Calculated properties

r2SCAN predicts that LiSr2(CN2)I3 [Fd-3m, No. 227] (at a temperature of 300 K) has a 50% thermal conductivity accumulation frequency of 31 cm^-1 and a 90% thermal conductivity accumulation frequency of 80 cm^-1.

r2SCAN predicts that Hf3O3N2 [Cm, No. 8] has a F_vib(50 K) of 68 meV per atom, a F_vib(100 K) of 66 meV per atom, a F_vib(200 K) of 57 meV per atom, a F_vib(298 K) of 40 meV per atom, a F_vib(600 K) of -47 meV per atom and a F_vib(1000 K) of -218 meV per atom.

r2SCAN+rVV10 gives (H3O)Al(H5O2)F5·2H2O [Pc, No. 7] a ΔHf of -1.7 eV atom⁻¹.

r2SCAN gives CuScOSe [P4/nmm] (remark: without LO-TO splitting) a highest Γ-point phonon frequency of 568 cm^-1.

r2SCAN+U predicts that sarcopside-type Co3(PO4)2 (at a temperature of 300 K) has a cubic force at classical thermal amplitudes (% of harmonic) of 14, a Γ_4ph as a percentage of Γ_total for heat-carrying phonons of 7 and a 100 × κC/(κP + κC) of 9.

HSE06 + spin-orbit coupling gives negative charge carriers (e⁻) in BaHfN2 [P4/nmm, No. 129] a maximum PF/τ at 600 K with a Seebeck coefficient of at least 100 μV/K in magnitude of 15 ×10¹⁰ W/(m K² s) and a maximum PF/τ at 900 K with a Seebeck coefficient of at least 100 μV/K in magnitude of 30 ×10¹⁰ W/(m K² s).

r2SCAN predicts that ordered ZnSe0.2S0.8 [P3m1, No. 156] (remark: signs depend on the cell's orientation) has an ionic Pockels tensor component r33^ion of 0.35 pm/V, an ionic Pockels tensor component r13^ion of -0.30 pm/V, an ionic Pockels tensor component r51^ion of -0.27 pm/V and an ionic Pockels tensor component r22^ion of -0.03 pm/V.

r2SCAN + spin-orbit coupling predicts that negative charge carriers (e⁻) in γ-MoC [P-6m2, No. 187] (remark: The undoped crystal's own electrons and holes change the coefficient by 10 μV/K or more up to 10²¹ per cm³ at 300 K, up to 10²¹ at 600 K and up to 10²¹ at 900 K, and the second set's often at heavier doping and lower temperature too. Those values, of which some even have their sign reversed, hang on the overlap, and on giving electrons and holes the same relaxation time. r2SCAN can close a real gap. HSE06 gives these bands no gap) has a Seebeck coefficient at 600 K and a carrier concentration of 1e+18 cm⁻³ of 11 uV/K, a Seebeck coefficient at 600 K and a carrier concentration of 1e+19 cm⁻³ of 11 uV/K, a Seebeck coefficient at 600 K and a carrier concentration of 1e+20 cm⁻³ of 11 uV/K and a Seebeck coefficient at 600 K and a carrier concentration of 1e+21 cm⁻³ of 10 uV/K.